First-principles data

elementary step HCOOH* → COOH* + H* on F-covered Rh(111) with 9.9 preadsorbed F atoms per nm², 1.01 nm² cell by rev-vdW-DF2 (remark: this method missed its lab check on clean surfaces' barriers; the barrier may be too high, as the path starts above the reactants' lowest state; the clean surface's value is doubtful) -> energy of the transition state less that on the clean surface, both relative to the gas -0.08 eV
short-circuited RuO2(101)/P4mm-PbZr0.5Ti0.5O3(001)/RuO2(101) heterostructure with O-terminated RuO2 at both interfaces, 11 cation planes thick, ending in (Zr,Ti)O2, ordered alloy, rutile RuO2 strained to fit the film, abrupt single-domain model by spin-polarized r2SCAN+rVV10 on geometries relaxed without spin (remark: the same calculation in r2SCAN+rVV10 missed its lab check; the electrode is strained by up to 5.5%; an electrode reconstructed; sensitive to spin; includes any change in the interface's bonding) -> change in the electron barrier on polarization switching (pointing away from the electrode minus toward it) 1.28 eV
formation of one gas-phase Zn2Br4 molecule from 2 formula units of solid ZnBr2, framework structure, space group I41/acd, 16 formula units per primitive cell by rev-vdW-DF2 (remark: this method missed its lab check on differences between like compounds; this functional's sublimation energies depend on the pseudopotentials) -> static sublimation energy (no vibrations) 185.4 kJ/mol, sublimation enthalpy at 298 K 180.5 kJ/mol
Ru(0001), with a quarter layer of O in hcp hollows (2×2), C atom (bonded to H, 2 C and Pt) of intact adsorbed Pt(MeCp)Me3, coverage 0.99 per nm² by r2SCAN on r2SCAN+rVV10 geometries (remark: partly dissociated, with a bond stretched by over 18%) -> Bader charge of C (ground state) -0.06 e, Bader charge of C (with the core hole, counting its charge) -1.09 e, adsorbate's gain of Bader electrons with the core hole (which overstates the charge transfer) 0.90
amorphous In-Ga-Zn oxide (In:Ga:Zn = 3:1:2), H atom (of a hydroxyl; nearest O at 0.968 and 2.30 Å; its O has Zn at 1.89 Å (which has 4 O), Zn at 1.97 Å (5 O)) at interstitial H (charge -1; as a hydroxyl; nearest metals Zn at 2.4 Å, Zn at 2.5 Å, Ga at 2.9 Å, Ga at 3.2 Å and In at 3.3 Å) by r2SCAN meta-GGA (remark: such values missed their lab check, which had only other elements; a learned potential made the glass; it may ionize in a larger cell; metals trap two of the electrons, and in HSE06 such forms are almost never as stable as charge +1; includes a lasting rearrangement of the glass) -> quadrupole coupling C_Q of ²H 0.293 MHz, field-gradient asymmetry η 0.06
gas-phase dissociation SbCl2(NEtMe) → SbCl(NEtMe) + Cl by ωB97M-V//ωB97X-D3(BJ) (remark: not checked against measurements) -> bond dissociation energy at 0 K 3.49 eV
ZnSnO3 glass, reaction Sn-O + H2 → Sn-H + H-O of one molecule with one Sn-O bond, at one 1.96 Å bond picked for a low product, with the attacked Sn bonded to 5 O, and the leaving O to 1 Sn and 2 Zn at angles of 110° and 112° to the bond by r2SCAN+rVV10 (remark: not checked against measurements; a learned potential made the glass; the search is unsure in glasses with a metal) -> energy of the molecule beside the bond before it reacts (relative to the free gas and the empty glass) 0.60 eV
alpha-cristobalite SiO2 (101) surface carrying 4.9 × 10¹⁴ single silanols/cm², band of the bend of OH bonded to Si (mixed with the Si-O stretch of OH bonded to Si; motion of the slab's own bonds; the lower in wavenumber of 2 such; 2 modes per cell) at the reacting site before the step O-Hf(C5H5)(OH)2* + H2O → O-Hf(OH)3* + CpH (earlier: HfCp(NMe2)3 binds at O-H and loses NMe2 as HNMe2, then H2O replaces the grafted group's NMe2 with OH, releasing HNMe2 (twice)), 1.6 nm² cell by r2SCAN+rVV10 -> share of the named motion in the band 59 %
decomposition of NiCl2* to NiCl* + Cl* on the Ni/Si termination of NiSi(111) in the presence of preadsorbed nickel (7.8 atoms/nm²), 1.16 nm² cell by optB88-vdW//rev-vdW-DF2 (remark: this method puts whole depositions too far uphill; it may split as it lands) -> reaction energy (each species adsorbed separately) -0.20 eV
bilayer of α-In2Se3-type Ga2Te3 (fourfold side down) sliding from AbBcA BaAcB to AbBcA CbBaC stacking, sites lettered from the bottom, anions in capitals by DFT-LDA (remark: not checked against measurements; rough, as the gap is nearly or fully closed; a layer's own planes slip at some shifts, so it may keep its form only by symmetry; the LDA lacks long-range dispersion) -> interlayer binding energy (in AbBcA CbBaC stacking) 14.47 meV/Å²
amorphous Al2O3 bearing 7.2 OH groups per square nanometer, C atom (bonded to 3 H and C; one of 2 alike) of intact adsorbed Hf(MeCp)2Me(OMe), coverage 0.45 per nm² by PBEsol ΔSCF on r2SCAN+rVV10 geometries (remark: its lab check passed, but had no case like this; one small patch, and a learned potential made the glass; the surface is metastable, as it has a lower form; a bond of the surface opens) -> core-level C 1s binding energy (from the vacuum level of the adsorbate-free surface, calibrated to one measured line) 289.97 eV
2H-MoS2 (space group P63/mmc), interstitial H, net spin 0 μB at charge +1 and 1 μB at charge 0 by r2SCAN meta-GGA (remark: one vibration describes it poorly; such values missed their lab check) -> Huang Rhys factor (charge +1, from the geometry of charge 0) 9.1, effective phonon energy (charge +1, along the +1/0 configuration coordinate) 64 meV, effective phonon energy (charge 0, along the +1/0 configuration coordinate) 62 meV